| compound | space group | method | result |
|---|---|---|---|
| BaTi4O9 | Pmmn, #59 | r2SCAN | first-stage gravimetric Si uptake capacity 4.2 % |
| NbNi2Be3 | P6/mmm, #191 | PBEsol | mean linear thermal expansion coefficient at 300 K (full QHA, PBEsol) 8.4 ppm/°C; proportion of the positive thermal expansion contribution cancelled by negative-Grüneisen phonons at 300 K in PBEsol 0.0 % |
| NbXeBr5 | P-1, #2 | r2SCAN+rVV10 | elastic shear modulus 4 GPa |
| CaCu2O2 | I-42d, #122 | r2SCAN | computed bandgap energy 1.70 eV |
| VTcCl6 | P-31m | r2SCAN+U | formation enthalpy -1.18 eV/atom |
| wurtzite MgS | P63mc, #186 | GW (G0W0 from r2SCAN) | computed bandgap energy 5.60 eV |
| needle-like SrHfSe3 | Pnma | HSE06 | computed minimum direct energy gap 0.89 eV |
| LiBe6 | P-6m2, #187 | r2SCAN | volume per atom 8.8 Å³/atom |
| Cs2TiI4Cl2 | I4/mmm, #139 | DD-r2SCANH with spin-orbit coupling | DD-r²SCANH direct–fundamental gap difference Eg,dir − Eg 0.06 eV |
| LiHSO4 | P1, #1 | HSE06 | computed bandgap energy 7.86 eV |
| Li2MgZrO4 | I-4m2, #119 | r2SCAN+rVV10 | volume per atom 9.8 Å³/atom |
| Tl3SbTe3 | R3m | HSEsol | computed minimum direct energy gap 0.68 eV; ρ_calc 7.60 g/cm³; energy relative to competing phases 44 meV per atom |
| ordered Mg0.75Cd0.25Te | P-4m2, #115 | r2SCAN+rVV10 | volume per atom 33.7 Å³/atom |
| KCu3Co4O12 | Im-3, #204 | r2SCAN | magnetization M 0.10 μB per atom |
| Cs2CeI4Br2 | I4/mmm, #139 | r2SCAN+rVV10 | formation enthalpy -1.71 eV/atom |
| Co2Be | I4/mcm, #140 | PBE | ρ_calc 7.37 g/cm³; energy relative to competing phases 68 meV per atom; cohesive energy 4.72 eV/atom; density of states at the Fermi energy 1.02 per eV per atom |
| Cs2LaInF6 | Fm-3m | PBE | ρ_calc 4.20 g/cm³; energy relative to competing phases 73 meV per atom; cohesive energy 4.53 eV/atom |
| Lu3MnC4 | Immm | r2SCAN | volume per atom 12.8 Å³/atom |
| LaMoO4Br | Pc, #7 | r2SCAN | volume per atom 16.7 Å³/atom |
| SnWO4 | C2/c, #15 | r2SCAN | ρ_calc 6.82 g/cm³; energy relative to competing phases 74 meV per atom; cohesive energy 5.71 eV/atom |
| CaBe2Si2 | I4/mmm | r2SCAN | magnetization M 0.00 μB per atom |
| layered trirutile LiNbMoO6 | - | PBE | formation enthalpy -2.29 eV/atom |
| double perovskite LiBa2ReO6 | Fm-3m | r2SCAN | volume per atom 13.4 Å³/atom |
| La5As2Te | I4/mcm, #140 | PBE | formation enthalpy -1.11 eV/atom |